Calculated properties

Cu₂Ni₃Y in P6/mmm, hexagonal (under biaxial strain of +0.75% in the (0001) plane) was studied in HSE06 hybrid DFT, where its density of states within about 0.2 eV of the Fermi energy equals 0.408 states/eV per atom, its strain energy per atom equals 1.179 meV atom⁻¹ and its average of the two in-plane principal stresses (tension taken as positive) equals 1.818 GPa.
SnCd₂GeAs₄ in I4̄2m, tetragonal was studied in r2SCAN meta-GGA, where its density of states within about 0.2 eV of the Fermi energy equals 0.065 states/eV per atom.